Computed values

When Rb2Sn2O3 (R-3m) is calculated with r²SCAN shifted to the HSE06 gap, the n_o(589 nm) is 2.39 and the real part of the refractive index for E ∥ c at 589 nm is 2.14.

When TiMgRbBr6 (C2/c, No. 15) is calculated with r²SCAN+U+rVV10 shifted to the HSE06 gap, the principal refractive index at 589 nm (axis inclined 29° to c) is 1.82, the real part of the refractive index at 589 nm with the electric field 30° off the a axis is 1.84 and the n_b(589 nm) is 1.85.

We ran r²SCAN+U shifted to the HSE06 gap on LiVSi2O6 (C2/c) and found that its principal refractive index at 589 nm (axis inclined 35° to c) is 1.70, its n_b(589 nm) is 1.76 and its real part of the refractive index at 589 nm with the electric field 15° off the a axis is 1.77.

When PuSr2O4 (Pbam, No. 55) is calculated with r²SCAN shifted to the HSE06 gap, the refractive index for 589 nm light polarised parallel to the a-axis is 1.91, the n_b(589 nm) is 1.96 and the real part of the refractive index for E ∥ c at 589 nm is 1.98.